Calculated properties

## Zr adatom on the Al-terminated (0001) surface of P6/mmm Zr<sub>4</sub>Al<sub>3</sub>, bulk-truncated surface, most stable termination
DFT (PBEsol) results
remark: not checked against measurements; may include the magnetism of the slab's underside; uses lower magnetic states in which it wasn't relaxed
ΔE<sub>f</sub>^eff vs. stoichiometric bulk at 300 °C: 0.72 eV

## La vacancy on Al/La-terminated C15 Al2La(111), top atoms rearranged into the most stable geometry found in the bulk-terminated surface cell
RPBE results
remark: not checked against measurements; a lower form of the defect may exist
ΔE<sub>f</sub>^eff vs. stoichiometric bulk at 300 °C: 1.60 eV

## monoclinic CuAl [C2/m], interstitial Al (Al<sub>i</sub>), unit cell angle β = 125°
DFT (PBEsol) results
remark: not checked against measurements; its lowest form is Al on Cu's site plus Cu interstitial
effective energy of formation of the defect at 300 °C, stoichiometric crystal: 0.96 eV
E<sub>bind</sub> (positive = bound) for Al on Cu's site and Cu interstitial: 0.10 eV

## the Al adatom on Sc-terminated CsCl-type ScAl(111), ideal cut, lowest-energy termination
RPBE results
remark: not checked against measurements; this ideal face wouldn't be stable in equilibrium
ΔE<sub>f</sub>^eff vs. stoichiometric bulk at 300 °C: -0.11 eV

## the Si vacancy on Si/Ti-terminated FeB-type TiSi(110), ideal cut
RPBE results
remark: not checked against measurements; uses lower magnetic states in which it wasn't relaxed; another, rearranged cut of this plane is lower; this ideal face wouldn't be stable in equilibrium
ΔE<sub>f</sub>^eff vs. stoichiometric bulk at 300 °C: 1.63 eV

## Al adatom on Li-terminated L12 Al3Li(100), top atoms rearranged into the most stable geometry found in the bulk-terminated surface cell
DFT (PBEsol) results
remark: not checked against measurements; its lowest form is Al on Li's site plus Li adatom; this form of the face wouldn't be stable in equilibrium
ΔE<sub>f</sub>^eff vs. stoichiometric bulk at 300 °C: 0.20 eV

## Al2Sc [Fd-3m], Al-Sc divacancy
RPBE results
remark: the same calculation in r2SCAN missed its lab check on diffusion in compounds
effective energy of formation of the defect at 300 °C, stoichiometric crystal: 3.04 eV

## orthorhombic CaSi (calcium monosilicide) [Cmcm], vacant Ca site (VCa)
r2SCAN meta-GGA results
remark: this method missed its lab check on diffusion in compounds; uses lower magnetic states in which it wasn't relaxed
effective energy of formation of the defect at 300 °C, stoichiometric crystal: 1.41 eV

## nickel adatom on the L1_2-type Ni<sub>3</sub>Si(110) face terminated by both nickel and silicon, bulk-truncated surface, most stable termination
DFT (PBEsol) results
remark: not checked against measurements
ΔE<sub>f</sub>^eff vs. stoichiometric bulk at 300 °C: 0.48 eV

## orthorhombic PdSi (palladium monosilicide) [Pnma], interstitial Pd (Pd<sub>i</sub>)
DFT (PBEsol) results
remark: not checked against measurements
effective energy of formation of the defect at 300 °C, stoichiometric crystal: 2.03 eV

## Ni2Si [Pnma], interstitial Ni
r2SCAN meta-GGA results
remark: not checked against measurements
effective energy of formation of the defect at 300 °C, stoichiometric crystal: 3.33 eV

## Ru vacancy defect on the Os<sub>2</sub>Al<sub>3</sub>-type Ru<sub>2</sub>Al<sub>3</sub>(112) surface terminated by both Al and Ru atoms, bulk-truncated surface, most stable termination
DFT (PBEsol) results
remark: not checked against measurements; this ideal face wouldn't be stable in equilibrium; uses lower magnetic states in which it wasn't relaxed
ΔE<sub>f</sub>^eff vs. stoichiometric bulk at 300 °C: -0.15 eV

## cubic Al<sub>3</sub>Sc (scandium trialuminide) [Pm-3m], vacant Sc site (VSc)
r2SCAN meta-GGA results
remark: this method missed its lab check on diffusion in compounds
effective energy of formation of the defect at 300 °C, stoichiometric crystal: 1.27 eV

## adsorbed tantalum atom on the Al-terminated (001) facet of Al<sub>3</sub>Ta in the D0_22 phase, bulk-truncated surface, most stable termination
RPBE results
remark: not checked against measurements; its lowest form is Ta on Al's site plus Al adatom; uses lower magnetic states in which it wasn't relaxed; this ideal face wouldn't be stable in equilibrium
ΔE<sub>f</sub>^eff vs. stoichiometric bulk at 300 °C: 0.88 eV

## Pd adatom on the Fe<sub>2</sub>P-type Pd<sub>2</sub>Si(11-21) surface with mixed Pd/Si termination, top atoms rearranged into the most stable geometry found in the bulk-terminated surface cell
r2SCAN meta-GGA results
remark: not checked against measurements; the crystal distorts easily, so it may depend on the cell
ΔE<sub>f</sub>^eff vs. stoichiometric bulk at 300 °C: 0.87 eV

## Si atom adsorbed on the Si-terminated C49-TiSi<sub>2</sub>(010) surface, bulk-truncated surface, most stable termination
DFT (PBEsol) results
remark: not checked against measurements; this ideal face wouldn't be stable in equilibrium
ΔE<sub>f</sub>^eff vs. stoichiometric bulk at 300 °C: -0.57 eV

## tetragonal Re<sub>2</sub>Al [I4/mmm], interstitial Al (Al<sub>i</sub>)
r2SCAN meta-GGA results
remark: not checked against measurements
effective energy of formation of the defect at 300 °C, stoichiometric crystal: 7.54 eV

## cubic Al<sub>3</sub>Lu [Pm-3m], V_AlV_Lu
RPBE results
remark: the same calculation in r2SCAN missed its lab check on diffusion in compounds
effective energy of formation of the defect at 300 °C, stoichiometric crystal: 2.22 eV

## trigonal Pd<sub>2</sub>Al<sub>3</sub> [P-3m1], interstitial Al (Al<sub>i</sub>)
RPBE results
remark: not checked against measurements
effective energy of formation of the defect at 300 °C, stoichiometric crystal: 0.53 eV

## cubic Mo<sub>3</sub>Al [Pm-3n], interstitial Mo (Mo<sub>i</sub>)
r2SCAN meta-GGA results
remark: not checked against measurements
effective energy of formation of the defect at 300 °C, stoichiometric crystal: 7.68 eV

## orthorhombic ZrSi<sub>2</sub> (zirconium disilicide) [Cmcm], vacant Zr site (VZr)
DFT (PBEsol) results
remark: the same calculation in r2SCAN missed its lab check on diffusion in compounds
effective energy of formation of the defect at 300 °C, stoichiometric crystal: 1.26 eV

## rhombohedral Al<sub>5</sub>Mo [R-3c], complex of one Al atom on an Mo site and one Mo vacancy
DFT (PBEsol) results
remark: the same calculation in r2SCAN missed its lab check on diffusion in compounds
effective energy of formation of the defect at 300 °C, stoichiometric crystal: 2.04 eV

## Ni adatom on Si-terminated fluorite NiSi2(311), bulk-truncated surface, most stable termination
RPBE results
remark: not checked against measurements; its lowest form is Ni on Si's site plus Si adatom; which defect holds an off-stoichiometry is unsure; a lower form of the defect may exist; this ideal face wouldn't be stable in equilibrium
ΔE<sub>f</sub>^eff vs. stoichiometric bulk at 300 °C: 0.36 eV

## single Al vacancy on Al<sub>3</sub>Ti(103) (D0_22 phase, Al termination), bulk-truncated surface, most stable termination
RPBE results
remark: not checked against measurements; uses lower magnetic states in which it wasn't relaxed; this ideal face wouldn't be stable in equilibrium
ΔE<sub>f</sub>^eff vs. stoichiometric bulk at 300 °C: 0.03 eV

## monoclinic AuAl [P2<sub>1</sub>/m], interstitial Al (Al<sub>i</sub>), unit cell angle β = 92°
DFT (PBEsol) results
remark: not checked against measurements
effective energy of formation of the defect at 300 °C, stoichiometric crystal: 1.97 eV

## Ni vacancy defect on the CsCl-type NiAl(211) surface terminated by both Al and Ni atoms, unreconstructed surface
RPBE results
remark: not checked against measurements
ΔE<sub>f</sub>^eff vs. stoichiometric bulk at 300 °C: 0.30 eV

## single Os vacancy on Al-terminated OsAl(111) (CsCl type), bulk-truncated surface, most stable termination
RPBE results
remark: not checked against measurements; may depend on the cell's size; this ideal face wouldn't be stable in equilibrium; uses lower magnetic states in which it wasn't relaxed
ΔE<sub>f</sub>^eff vs. stoichiometric bulk at 300 °C: -0.73 eV

## orthorhombic Rh<sub>2</sub>Si [Pnma], V_RhV_Si
r2SCAN meta-GGA results
remark: this method missed its lab check on diffusion in compounds
effective energy of formation of the defect at 300 °C, stoichiometric crystal: 2.72 eV

## single silicon atom adsorbed on the Si/V-terminated (0001) facet of VSi<sub>2</sub> in the C40 structure, unreconstructed surface
RPBE results
remark: not checked against measurements; uses lower magnetic states in which it wasn't relaxed; this ideal face wouldn't be stable in equilibrium
ΔE<sub>f</sub>^eff vs. stoichiometric bulk at 300 °C: 0.13 eV

## Si vacancy on Si-terminated A15 Mo3Si(110), bulk-truncated surface, most stable termination
RPBE results
remark: not checked against measurements; uses lower magnetic states in which it wasn't relaxed
ΔE<sub>f</sub>^eff vs. stoichiometric bulk at 300 °C: 1.65 eV

## Al vacancy in the terminating Al layer of I4/mmm Al<sub>4</sub>Ca(112), bulk-truncated surface, most stable termination
r2SCAN meta-GGA results
remark: not checked against measurements; uses lower magnetic states in which it wasn't relaxed
ΔE<sub>f</sub>^eff vs. stoichiometric bulk at 300 °C: 0.87 eV

## Zr(ads) on the CrB-type ZrSi(111) surface (Si/Zr termination), bulk-truncated surface, most stable termination
DFT (PBEsol) results
remark: not checked against measurements; uses lower magnetic states in which it wasn't relaxed
ΔE<sub>f</sub>^eff vs. stoichiometric bulk at 300 °C: 2.65 eV